Calculated properties

Fe-substituted wurtzite GaN (4.17% cation-site substitution), fully relaxed, single Ga₄₆Fe₂N₄₈ SQS
functional: r²SCAN+rVV10
remark: this method missed its lab check
high-frequency dielectric constant perpendicular to the c axis: 5.57
high-frequency relative permittivity ε∞ along c: 5.74